{"compound": "Ga2Si2O7", "space_group": "Fd-3m", "system": "using the In2Si2O7 cell parameters", "method": "HSE06", "calculated band gap [eV]": 2.5}
{"compound": "Mg2Hg2Se3Te", "space_group": "R3m", "system": "(11-20) in-plane biaxial strain of -1%", "method": "r2SCAN+SOC", "calculated band gap [eV]": 0.2}
{"compound": "SrNiAuCd", "space_group": "R3m", "system": "(11-20) in-plane biaxial strain of +1.5%", "method": "PBEsol", "calculated band gap [eV]": 0.0}
{"compound": "GaAlSe3", "space_group": "Cc", "method": "PBEsol", "calculated band gap [eV]": 1.3}
{"compound": "BaTlSb", "space_group": "Cmc21", "method": "HISS+SOC", "calculated band gap [eV]": 0.9}
{"compound": "CsAgO2", "space_group": "C2/c", "system": "using the RbAgO2 cell parameters", "method": "r2SCANh", "calculated band gap [eV]": 2.4}
{"compound": "SrCaMgAsSb", "space_group": "Cmc2_1", "method": "GLLB-SC", "calculated band gap [eV]": 2.2}
{"compound": "1T-SnS2", "system": "-1% uniaxial strain parallel to [1-100]", "method": "HSE06+D3(BJ)", "calculated band gap [eV]": 2.3, "lab value": "unstrained SnS2 (CdI2 type, P-3m1): band gap 2.21 eV (indirect, optical absorption)"}
{"compound": "Cu3Te2", "space_group": "R32", "method": "PBEsol", "calculated band gap [eV]": 0.0}
{"compound": "Ca4GeTe5", "space_group": "I4", "method": "AM05", "calculated band gap [eV]": 1.6}
{"compound": "PdP2", "space_group": "C2/c", "system": "-1.6% uniaxial strain parallel to [001]", "method": "r2SCAN", "calculated band gap [eV]": 0.6, "lab value": "unstrained PdP2 (C2/c): band gap 0.65 eV"}
{"compound": "Na2LiMoF6", "space_group": "Fm-3m", "method": "AM05", "calculated band gap [eV]": 1.5}
{"compound": "SrBi2O4", "space_group": "C2/m", "system": "+1% uniaxial strain parallel to [001]", "method": "rVV10", "calculated band gap [eV]": 2.3}
{"compound": "B3Sb2P", "space_group": "Cmc2_1", "method": "optB88-vdW", "calculated band gap [eV]": 1.1}
{"compound": "EuAgSn3", "space_group": "I4mm", "method": "HSE06", "calculated band gap [eV]": 0.0}
{"compound": "TiCuZnGa", "space_group": "Pmmm", "system": "on the lattice of TiAuZnGa", "method": "HSE12s", "calculated band gap [eV]": 0.0}
{"compound": "Nb4Se7S", "space_group": "R3m", "method": "rVV10", "calculated band gap [eV]": 0.0}
{"compound": "Rb2CdI3Cl", "space_group": "Immm", "method": "DD-r2SCANH", "calculated band gap [eV]": 4.1}
{"compound": "RbAlTe2", "space_group": "I4/mcm", "system": "using the KAlTe2 cell parameters", "method": "evGW@r2SCAN", "calculated band gap [eV]": 3.3}
{"compound": "GaAlInB2N5", "space_group": "Cm", "system": "(001) in-plane biaxial strain of -0.8%", "method": "GW (G0W0@r2SCAN)", "calculated band gap [eV]": 3.3}
{"compound": "LaScO4", "space_group": "Cm", "method": "HSE06", "calculated band gap [eV]": 5.2}
{"compound": "Ti3NbCN3", "space_group": "Pmm2", "method": "HSE06", "calculated band gap [eV]": 0.0}
{"compound": "CsYTe2", "space_group": "P-3m1", "method": "SCAN+rVV10", "calculated band gap [eV]": 1.6}
{"compound": "Hf2GeTiO8", "space_group": "Cmm2", "method": "r2SCAN", "calculated band gap [eV]": 2.6}
{"compound": "Ti3PtZn2", "space_group": "P-3m1", "method": "r2SCAN", "calculated band gap [eV]": 0.0}
{"compound": "C54 TiSi2", "space_group": "Fddd", "system": "(001) in-plane biaxial strain of -1.2%", "method": "PBEsol", "calculated band gap [eV]": 0.0, "lab value": "unstrained TiSi2 (face-centred orthorhombic, Fddd): band gap 0 eV (a metal, no gap)"}
{"compound": "BeCd3SeTe3", "space_group": "Amm2", "method": "HSE06", "calculated band gap [eV]": 1.7}
{"compound": "In2AlGaS4", "space_group": "Cm", "method": "PBEsol", "calculated band gap [eV]": 0.8}
{"compound": "HfTiCu", "space_group": "P4/mmm", "method": "HSE06", "calculated band gap [eV]": 0.0}
{"compound": "MnFe2Al3", "space_group": "Cmmm", "system": "using the MnFe2Ga3 cell parameters", "method": "HSE06", "calculated band gap [eV]": 0.0}
{"compound": "Ag2Cu3Al2", "space_group": "C2/m", "system": "-2% uniaxial strain along [001]", "method": "HSE06", "calculated band gap [eV]": 0.0}
{"compound": "CdZnHg2STe3", "space_group": "Amm2", "method": "HISS", "calculated band gap [eV]": 1.0}